Computed values

rev-vdW-DF2 gives Ga(NMe2)3 adsorbed on bare Cu(111) (coverage 0.67 per nm², intact) a shortest bond from adsorbate Ga to surface Cu of 2.52 Å.
ωB97X-D3(BJ) gives gaseous TiCl(NMe2)⁻ (doublet, anion of: chloro(dimethylamido)titanium) (remark: a ground state's spin is unsure) a zero-point energy of 2.216 eV.
transition-state theory on optB88-vdW//r2SCAN+rVV10 predicts that tricarbonyl(2,3-dimethylbutadiene)ruthenium adsorbed on a full inhibitor layer of butanal (bound by butanal → C4H7O* + ½ H2; 3.8 per nm²) on Ru(0001) (clean surface) (1.57 nm² cell) (remark: not checked against measurements; with estimated vibrations) has a log10 of the rate constant of molecular desorption in s⁻¹ (150 °C) of 10.8 and a log10 of the rate constant of molecular desorption in s⁻¹ (250 °C) of 12.3.
r2SCAN+rVV10 gives an unsupported (101) nanosheet comprising 8 cationic layers of orthorhombic Pca21-HfO₂ (polar axis c, at +1.5% biaxial strain, bare) (remark: not checked against measurements; it may have no barrier to the lower form; only metastable) an effective coordination number in cation layer 1 (counted from the polarization's positive face) of 5.1, an effective coordination number in cation layer 2 (counted from the polarization's positive face) of 6.6, an effective coordination number in cation layer 3 (counted from the polarization's positive face) of 6.7, an effective coordination number in cation layer 4 (counted from the polarization's positive face) of 6.6, an effective coordination number in cation layer 5 (counted from the polarization's positive face) of 6.4 and an effective coordination number in cation layer 6 (counted from the polarization's positive face) of 6.4.
PBEsol ΔSCF on r2SCAN+rVV10 geometries gives a B atom (bonded to 3 C, and to 2 Ru of the surface) of intact adsorbed BMe3 on RuAl(110) (clean surface) (coverage 1.00 per nm²) (remark: its lab check passed, but had no case like this) a core-level B 1s binding energy (from the Fermi level, calibrated to one measured line) of 188.84 eV.
DFT (r2SCAN) predicts that lithium interstitial migration in GaAs (path: the lowest for long-range travel, charge +1) (remark: a rival form or path lies close; this method missed its lab check) has a migration barrier at a hydrostatic volume change of -1.5% of 0.536 eV, a migration barrier at a hydrostatic volume change of +1.5% of 0.504 eV, a migration barrier at -2% biaxial strain in the (001) plane in the most favourable orientation of 0.542 eV, a migration barrier at +2% biaxial strain in the (001) plane in the most favourable orientation of 0.493 eV, a migration barrier at -1% strain under uniaxial stress along [110] in the most favourable orientation of 0.517 eV and a migration barrier at +1% strain under uniaxial stress along [110] in the most favourable orientation of 0.506 eV.
PBEsol on HSE06 geometries predicts that Nᵢ in ZnO (charge +1, spin 1, about Cs symmetry, nucleus: N with 1 O at 1.25 Å and 2 Zn at 2.07 Å, part of the defect and with the most spin) has an isotropic ¹⁴N hyperfine coupling a of 12.5 MHz, an axial ¹⁴N hyperfine coupling b (A∥ = a + 2b) of -14.8 MHz, a quadrupole coupling eQVzz/h of ¹⁴N of 2.07 MHz and a net spin on the atom (in its Voronoi cell) of 1.050 electrons.
PW6B95-D3(BJ)//ωB97X-D3(BJ) predicts that the gas-phase ligand-exchange reaction RhH(CO)₄ + Al(CH₃)₃ → Rh(CH₃)(CO)₄ + AlH(CH₃)₂ (remark: not checked against measurements) has a reaction enthalpy at 298 K of 72.9 kJ/mol.
ωB97X-D3(BJ) predicts that gaseous ZnCl(NEtMe)⁻ (doublet, anion of: chloro(ethylmethylamido)zinc) has a zero-point energy of 2.985 eV.
PBEsol ΔSCF on r2SCAN+rVV10 geometries gives a C atom (bonded to 3 H and S) of intact adsorbed MeSH on bare Mo(110) slab (coverage 0.89 per nm²) (remark: its lab check passed, but had no case like this; at best metastable, as a reacted form is lower) a core-level C 1s binding energy (from the Fermi level, calibrated to one measured line) of 285.03 eV.
r2SCAN+rVV10 gives Y-Ta co-doped Pbcn HfO₂ (6.25 cat.% Y, 6.25 cat.% Ta) (stress-free, one quasi-random Hf28Y2Ta2O64 cell) a volume per cation site of 36.62 Å³.
HSE06 on r2SCAN+rVV10 geometries predicts that charge-compensated Al-doped tetragonal ZrO₂ (P42/nmc) with Al on 18.8% of cation sites and vacancies on 4.69% of O sites (stress-free, one quasi-random Zr26Al6O61 cell) (remark: not checked against measurements; the tetragonal cell is distorted, and is tetragonal only on average) has a calculated band gap (counting any defect levels) of 5.21 eV.
B3LYP-D4/C-PCM gives the first intermediate in the aqueous cleavage of the Ge-O bond of GeF3-OSiH3 (a cluster model of SiGe's oxide) by HF2⁻ (3 further explicit waters, etchant at 1 mol/L, associative path; at this point: adduct) a Ge-O distance (bond to the leaving group) of 1.768 Å.
CCSD(T)//PBE0-D3(BJ) gives the gas-phase reaction HfI4 + NH3 → HfI3(NH2) + HI (remark: not checked against measurements; the barrier from the reactants' complex may be much higher) an activation enthalpy at 298 K (one step, from separated reactants) of 74.7 kJ/mol.
DFT (r2SCAN) gives Ga_Mg in tetragonal MgF₂ a distance from the Ga atom to its nearest neighbour, F (charge -1) of 2.25 Å and a displacement of the Ga atom from the lattice site (charge -1) of 0.04 Å.
r2SCAN+rVV10 gives the reaction Ru(tmm)(CO)3 → Ru(tmm)(CO)2* + CO (Ru(tmm)(CO)3 = tricarbonyl(trimethylenemethane)ruthenium) at a full inhibitor layer of acetic acid (bound by AcOH + OH* → C2H3O2* + H2O; 5.7 per nm²) on wurtzite-structure (B4) CoO(0001) with 5.7 bridging OH per nm², standing in for the native oxide of cobalt (1.40 nm² cell) (remark: not checked against measurements; from a constrained structure, not a true saddle) a transition-state energy (relative to the separated reactants) of 4.86 eV, an activation barrier (from the adsorbed state) of 5.28 eV and a shift of the transition-state energy by the inhibitor (inhibited less uninhibited surface, each at its best site) of 4.16 eV.